DFT results

When a complex of antisite Si on the C sublattice and F replacing C in 4H-silicon carbide (4H polytype, charge 0, spin 1/2, on the quasi-cubic site of C and the quasi-cubic site of C, about C1 symmetry, nucleus: Si with 3 C at 1.86 to 1.88 Å, with the most spin) is calculated with DD-PBE0 on HSE06 geometries (remark: the isotropic part lacks core polarization), the ²⁹Si isotropic hyperfine coupling constant is -390 MHz and the ²⁹Si anisotropic hyperfine parameter b (with A∥ = a + 2b) is -53.8 MHz.